When the (010) surface of monoclinic Ag2CdSiSeTe3 in Cm (4.4 Å thin film) is calculated with GW (G0W0 from r2SCAN), the calculated direct gap Eg,dir is 3.767 eV. When ZrTeSe4 in P2/m is calculated with HSE06+D3, the calculated direct gap Eg,dir is 1.262 eV. When the (001) surface of monoclinic CsGaSe2 in C2/c (11.3 Å thin film) is calculated with HSE06, the calculated direct gap Eg,dir is 3.303 eV. We ran HSE06 on CdGePAs in Cc and found that its calculated direct gap Eg,dir is 1.022 eV.